gaseous BH3(thf) (name: trihydrido(tetrahydrofuran)boron) was studied in ωB97M-V//ωB97X-D3(BJ) (remark: the ion is at best metastable), where its B-centred 2p character of the orbital holding the additional electron in the fragmented anion equals 98 % and its RMS orbital radius r_rms of the additional electron in the fragmented negative ion equals 2.3 Å.